We ran r²SCAN on the bound He–vacancy pair, with the vacancy on the Ni site, in dinickel silicide (Pnma, no. 62) (most favorable of the nonequivalent Ni sites, He surrounded by 5 Si and 8 Ni atoms) and found that its shortest He-Si distance is 2.37 Å, its shortest He-Ni distance is 2.54 Å and its distance of He from the nearest ideal Ni site (a vacated one) is 0.02 Å.